First-principles data

L12 TiCo3 in Pm-3m, -1.2% biaxial strain in the (110) plane
functional: WC
magnetic moment: 0.6 μB/atom

cubic antiperovskite SnSr3O, under biaxial strain of +2.4% in the (001) plane, other dimensions fixed
functional: hybrid DFT (HSE06)
energy relative to the unstrained cell: 11.08 meV/atom
mean in-plane stress, positive in tension: 2.575 GPa

W2IrNi in P4/mmm
functional: DFT-PBEsol
resistivity times mean free path, ρλ (mean over directions): 9.562 10⁻¹⁶ Ω m²
resistivity times mean free path, ρλ (in the basal plane): 8.514 10⁻¹⁶ Ω m²
resistivity times mean free path, ρλ (along c): 12.69 10⁻¹⁶ Ω m²
Poisson's ratio (Hill average): 0.295
longitudinal speed of sound in a polycrystal: 5.338 km/s
transverse speed of sound in a polycrystal: 2.879 km/s

InY2C in R-3m, no. 166
functional: AM05
remark: doubtful: it includes the strain energy of another functional's geometry
formation energy: -0.4 eV/atom